Simulation summary

Crystal & Symmetry & Functional & Remark & Energy of mixing from Pb3TeO4Br2 and Sn3TeO4Br2 in the Amm2 structure [meV/atom] \\
\hline
Pb$_{2}$SnTeO$_{4}$Br$_{2}$ & Amm2 & MACE-MPA-0 (machine-learned potential) & doubtful: the cell and its end members may not have kept one structure & -19.26 \\
PbSn$_{2}$TeO$_{4}$Br$_{2}$ & Amm2 & rVV10 & doubtful: it includes the strain energy of another functional's geometry & -0.850 \\